Computed values

AlB3N4 in Imm2, No. 44 / rev-vdW-DF2 / effective mass of electrons: 0.65 m_0
Sn4HfS4Se6 in P3m1, No. 156 / rev-vdW-DF2 / effective mass of electrons: 0.43 m_0
C3H5N3O8 in Cmc2_1, No. 36 / DFT (LDA) (remark: doubtful) / effective mass of electrons: 6.87 m_0
C4H7BrINSe2 in Cc, No. 9 / DFT-r2SCAN / effective mass of electrons: 6.74 m_0
K2ZrTiO6 in Cm / r2SCAN+rVV10 / effective mass of electrons: 1.65 m_0
C7H4Cl2O in P2_1, No. 4, under biaxial strain of +3% in the (001) plane / HISS (remark: doubtful: the result may have an error that comes from the set-up or the analysis) / effective mass of electrons: 4.16 m_0
RhCs3F6 in C2/m, No. 12, +2% strain applied along the [010] axis / DFT-PBEsol (remark: doubtful) / effective mass of electrons: 2.18 m_0
Li4HF3 in Pm-3m, No. 221, +1.5% strain applied along the [111] axis / HLE17 (remark: doubtful: the differences between the cells may be largely numerical noise or rounding) / effective mass of electrons: 0.82 m_0
SrPdF6 in R-3 / GLLB-SC (remark: doubtful) / effective mass of electrons: 5.65 m_0
MgCu2SiSe4 in Pmn21, -0.5% uniaxial strain along [010] / DFT-r2SCAN / effective mass of electrons: 0.17 m_0
half-Heusler PdTiGe / DFT-PBEsol / effective mass of electrons: 1.12 m_0
PaRbF6 in Cmme, No. 67 / rVV10 (remark: doubtful) / effective mass of electrons: 7.86 m_0
C8H12P4 in P-1, No. 2, at a pressure of 1.5 GPa / r2SCAN+D3(BJ) (remark: doubtful) / effective mass of electrons: 1.53 m_0
Bi2S3O10 in C2/c, No. 15, lattice fixed to that of Bi2Se3O10 / DFT-PBEsol / effective mass of electrons: 1.82 m_0
C6H2B2Cl2O4 in P-1, No. 2, at a pressure of 1 GPa / r2SCAN+D4 (remark: doubtful) / effective mass of electrons: 1.84 m_0
C17H15NS4 in P1, No. 1 / TASK (remark: doubtful) / effective mass of electrons: 2.78 m_0